First-principles data

rev-vdW-DF2 predicts that the decomposition of surface-bound CHCHC(CHC)CHCH to surface-bound CHCHC(CHC)CHC and hydrogen adatom on Co(0001) (remark: not checked against measurements) has a Δ$_{r}$E for separately adsorbed species of -0.01 eV.

optB88-vdW//r2SCAN+rVV10 gives the reaction SiMe3Cl → SiMe3* + Cl* (SiMe3Cl = chlorotrimethylsilane) on bare Cu(111) slab (0.88 nm² cell) (remark: not checked against measurements) an E(adsorbed products) − E(separated reactants) of -0.60 eV.

r2SCAN+rVV10//rev-vdW-DF2 gives *AlCl4 → *AlCl3 + *Cl on the Al/Co-terminated CoAl(110) facet (remark: this method puts whole depositions too far uphill; a bond is so stretched that an adsorbate may be little more than its pieces; the slab's lower magnetic state isn't used) a Δ$_{r}$E for separately adsorbed species of 0.12 eV.

rev-vdW-DF2//r2SCAN+rVV10 gives the reaction GaMe3 → GaMe2* + Me* (GaMe3 = trimethylgallium) on OH-terminated amorphous HfO$_{2}$ (6.7 OH nm⁻²) (1.19 nm² cell) (remark: not checked against measurements; one patch of a glass that a learned potential made) an E(adsorbed products) − E(separated reactants) of -0.53 eV.